* gold indium selenide (AuInSe2) in R-3m: WC D(E) averaged from about 0.2 eV below to about 0.2 eV above EF 0.122 states/eV per atom
* barium tantalum arsenide (BaTaAs2) in P63/mmc: GGA-PBEsol cell volume per atom 23.7 Å3/atom
* Ti4Mn3Pd intermetallic in P4/mmm: SevenNet-l3i5 (machine-learned potential) softest optical mode frequency at q = 0 (negative if unstable) 105.1 cm⁻¹
* hafnium titanium oxide (HfTi3O8) in C2/m: revTPSS (remark: doubtful: it includes the strain energy of another functional's geometry) formation energy per atom -3.11 eV atom⁻¹
* praseodymium iridium silicide (PrIrSi) in P4/nmm: HSE06 hybrid DFT calculated energy gap 0.00 eV
* Fe2Co2Al3Si in P4/mmm, P4/mmm order with 17% unlike pairs: r2SCAN meta-GGA (remark: doubtful) D(E) averaged from about 0.4 eV below to about 0.4 eV above EF 0.584 states/eV per atom, spin polarisation of the electronic states near the Fermi level -65.73 %, largest on-site spin moment 0.629 Bohr magnetons
* Ta2W9Mo in P-3m1, +1.6% biaxial strain in the (11-20) plane, other dimensions held: EAM (force field) E_strain 16.12 meV/atom, mean in-plane stress σ∥ (positive = tensile) 9.605 GPa
* ferroelectric LiTaO3 in R3c: RPA@r²SCAN (remark: doubtful: it includes the strain energy of another functional's geometry) formation energy per atom -2.90 eV atom⁻¹ [measured: formation enthalpy -1419.2 kJ/mol (hexagonal, 298 K)]
* ZrCrAl6 intermetallic in P4/mmm: GGA-PBEsol softest optical mode frequency at q = 0 (negative if unstable) 150.8 cm⁻¹
* C7H5As in Pc: PET-OMAD-S+D3(BJ) (machine-learned potential) bulk modulus K 9 GPa
* C8H5ClP4 in P-1: PET-OMat-S+D3(BJ) (machine-learned potential) bulk modulus K 14 GPa
* Pb3CdS3Se in R3m: HSE06 hybrid DFT calculated minimum vertical band gap 1.139 eV